Computed values

Li2CaHfF8 (space group I-4), at 600 K by DFT-r2SCAN -> median mean free path Λ of thermal energy carriers 15 nm, median group velocity of heat-carrying phonons 2.5 km/s, median τph (heat carriers) 5.3 ps
orthorhombic Se4SnSr3 (space group Pmm2, No. 25), T/K = 300 by r2SCAN+rVV10 -> upper cut-off frequency enclosing 50% of the integrated spectral thermal conductivity κ(ω) for 100 nm grains 79 cm-1, upper cut-off frequency enclosing 90% of the integrated spectral thermal conductivity κ(ω) for 100 nm grains 138 cm-1
hexagonal BBaF10P (space group P-62m, No. 189), positive charge carriers (holes) by HSE06+SOC (remark: The holes are so heavy that they may hop rather than move in bands, which the calculation assumes) -> Seebeck coefficient (1e+18 cm⁻³ doping, 900 K) 885 uV/K, Seebeck coefficient (1e+19 cm⁻³ doping, 900 K) 686 uV/K, Seebeck coefficient (1e+20 cm⁻³ doping, 900 K) 488 uV/K, Seebeck coefficient (1e+21 cm⁻³ doping, 900 K) 290 uV/K
monoclinic Li2NbO3 (space group C2/m, No. 12), mobile electrons by HSE06+SOC -> Seebeck coefficient (1e+18 cm⁻³ doping, 300 K) -640 uV/K, Seebeck coefficient (1e+19 cm⁻³ doping, 300 K) -443 uV/K, Seebeck coefficient (1e+20 cm⁻³ doping, 300 K) -250 uV/K, Seebeck coefficient (1e+21 cm⁻³ doping, 300 K) -87 uV/K
tetragonal HgIn2Se4 (mercury indium selenide) (space group I-4, No. 82), positive charge carriers (holes) by HSE06+SOC -> Seebeck coefficient (1e+18 cm⁻³ doping, 300 K) 423 uV/K, Seebeck coefficient (1e+19 cm⁻³ doping, 300 K) 246 uV/K, Seebeck coefficient (1e+20 cm⁻³ doping, 300 K) 131 uV/K, Seebeck coefficient (1e+21 cm⁻³ doping, 300 K) 52 uV/K
CuInHfS4 (space group Imma) by DFT-r2SCAN -> square root of the per-axis mean-square displacement (MSD) of Cu at 0 K 0.051 Å, square root of the per-axis mean-square displacement (MSD) of In at 0 K 0.042 Å, square root of the per-axis mean-square displacement (MSD) of Hf at 0 K 0.036 Å, square root of the per-axis mean-square displacement (MSD) of S at 0 K 0.050 Å
NbIrS4 (space group Pmn21), at 600 K by r2SCAN+rVV10 -> lattice thermal conductivity 7.0 W m⁻¹ K⁻¹, lattice thermal conductivity κ_pure of isotopically pure material 7.0 W m⁻¹ K⁻¹, κph with boundary scattering for 100 nm grains 4.9 W m⁻¹ K⁻¹, lattice contribution to the thermal diffusivity 3.4 mm²/s, isochoric heat capacity per unit volume 2.07 MJ/(m³ K), heat-capacity-weighted anharmonic linewidth-to-frequency ratio in percent 2.0
tetragonal InBi (indium bismuthide) (space group P4/nmm, No. 129), T/K = 300 by r2SCAN+rVV10 -> frequency at which the normalised accumulated lattice thermal conductivity reaches 50% 26 cm-1, frequency at which the normalised accumulated lattice thermal conductivity reaches 90% 88 cm-1
orthorhombic K2Mn3Te4 (space group Ibam, No. 72) by r2SCAN+rVV10 -> square root of the per-axis mean-square displacement (MSD) of K at 0 K 0.073 Å, square root of the per-axis mean-square displacement (MSD) of Mn at 0 K 0.052 Å, square root of the per-axis mean-square displacement (MSD) of Te at 0 K 0.045 Å
rhombohedral NaO2Tl (space group R-3m, No. 166), T/K = 300 by DFT-r2SCAN -> lattice thermal conductivity κL of an individual 100 nm crystallite along the a axis 5.1 W m⁻¹ K⁻¹, intragranular κ_lat along the b axis (grain size 100 nm) 5.1 W m⁻¹ K⁻¹, phonon thermal conductivity in the c direction inside one 100 nm grain 1.9 W m⁻¹ K⁻¹
Mg4RuIrGe2 (space group P-6m2) by DFT-r2SCAN -> ħω_ph at 50% of cumulative ρ(77 K) 8.8 meV
orthorhombic Mg2N3P (space group Cmc21, No. 36), positive charge carriers (holes) by r2SCAN+SOC -> Seebeck coefficient (1e+18 cm⁻³ doping, 600 K) 700 uV/K, Seebeck coefficient (1e+19 cm⁻³ doping, 600 K) 502 uV/K, Seebeck coefficient (1e+20 cm⁻³ doping, 600 K) 307 uV/K, Seebeck coefficient (1e+21 cm⁻³ doping, 600 K) 136 uV/K
monoclinic double perovskite InNbO6Sr2, positive charge carriers (holes) by r2SCAN+SOC -> Seebeck coefficient (1e+18 cm⁻³ doping, 900 K) 879 uV/K, Seebeck coefficient (1e+19 cm⁻³ doping, 900 K) 681 uV/K, Seebeck coefficient (1e+20 cm⁻³ doping, 900 K) 483 uV/K, Seebeck coefficient (1e+21 cm⁻³ doping, 900 K) 287 uV/K
rhombohedral F4H3K (space group R-3c, No. 167), positive charge carriers (holes) by r2SCAN+SOC (remark: The holes are so heavy that they may hop rather than move in bands, which the calculation assumes) -> Seebeck coefficient (1e+18 cm⁻³ doping, 300 K) 885 uV/K, Seebeck coefficient (1e+19 cm⁻³ doping, 300 K) 686 uV/K, Seebeck coefficient (1e+20 cm⁻³ doping, 300 K) 488 uV/K, Seebeck coefficient (1e+21 cm⁻³ doping, 300 K) 292 uV/K
tetragonal BeCdS2 (space group P-4m2, No. 115), positive charge carriers (holes) by HSE06+SOC -> Seebeck coefficient (1e+18 cm⁻³ doping, 900 K) 705 uV/K, Seebeck coefficient (1e+19 cm⁻³ doping, 900 K) 508 uV/K, Seebeck coefficient (1e+20 cm⁻³ doping, 900 K) 313 uV/K, Seebeck coefficient (1e+21 cm⁻³ doping, 900 K) 146 uV/K
tetragonal AlCaIr2Ta (space group I-4m2, No. 119) by DFT-r2SCAN -> λep 0.50, Σλ_ν/λ for the three lowest phonon branches (ν = 1–3) 49 %, superconducting transition temperature 0.86 K, superconducting Tc from anisotropic theory 1.0 K, McMillan superconducting critical temperature 1.0 K, critical temperature Tc estimated with the Allen–Dynes equation 1.1 K
VB4O7 (space group Cmcm), at 600 K by r2SCAN+U -> median mean free path Λ of thermal energy carriers 35 nm, median group velocity of heat-carrying phonons 5.4 km/s, median τph (heat carriers) 5.6 ps
monoclinic AsCdPSi (space group Cc, No. 9), mobile electrons by r2SCAN+SOC -> Seebeck coefficient (1e+18 cm⁻³ doping, 300 K) -371 uV/K, Seebeck coefficient (1e+19 cm⁻³ doping, 300 K) -184 uV/K, Seebeck coefficient (1e+20 cm⁻³ doping, 300 K) -67 uV/K, Seebeck coefficient (1e+21 cm⁻³ doping, 300 K) -46 uV/K
orthorhombic ordered CaSn0.5Ge0.5N2 (space group Pmn21, No. 31) by DFT-r2SCAN (remark: signs depend on the cell's orientation) -> d32 coefficient for second-harmonic generation 2.24 pm/V, d31 coefficient for second-harmonic generation -0.81 pm/V, d33 coefficient for second-harmonic generation -0.70 pm/V
La3GaO6 (space group Cmc21), holes by r2SCAN+SOC (remark: The holes are so heavy that they may hop rather than move in bands, which the calculation assumes) -> Seebeck coefficient (1e+18 cm⁻³ doping, 600 K) 790 uV/K, Seebeck coefficient (1e+19 cm⁻³ doping, 600 K) 592 uV/K, Seebeck coefficient (1e+20 cm⁻³ doping, 600 K) 394 uV/K, Seebeck coefficient (1e+21 cm⁻³ doping, 600 K) 198 uV/K
FeP2O7 (space group P21/m) by r2SCAN+U -> vibrational free energy at 50 K 87 meV per atom, vibrational free energy at 100 K 85 meV per atom, vibrational free energy at 200 K 76 meV per atom, vibrational free energy at 298 K 61 meV per atom, vibrational free energy at 600 K -19 meV per atom, vibrational free energy at 1000 K -177 meV per atom
wurtzite aluminum antimonide (space group P63mc, No. 186), T/K = 600 by r2SCAN+rVV10 -> lattice thermal conductivity 18 W m⁻¹ K⁻¹, lattice thermal conductivity κ_pure of isotopically pure material 18 W m⁻¹ K⁻¹, κph with boundary scattering for 100 nm grains 8.5 W m⁻¹ K⁻¹, lattice contribution to the thermal diffusivity 13 mm²/s, isochoric heat capacity per unit volume 1.39 MJ/(m³ K), heat-capacity-weighted anharmonic linewidth-to-frequency ratio in percent 0.68
monoclinic SSeSi (space group P21/c, No. 14), T/K = 300 by r2SCAN+rVV10 -> median vg (heat carriers, lowest-κ direction) 1.2 km/s, median relaxation time τ of the heat carriers in the most thermally resistive direction 16 ps
rhombohedral Bi2O6PdZn (space group R3, No. 146), mobile electrons by HSE06+SOC -> Seebeck coefficient (1e+18 cm⁻³ doping, 300 K) -519 uV/K, Seebeck coefficient (1e+19 cm⁻³ doping, 300 K) -323 uV/K, Seebeck coefficient (1e+20 cm⁻³ doping, 300 K) -145 uV/K, Seebeck coefficient (1e+21 cm⁻³ doping, 300 K) -38 uV/K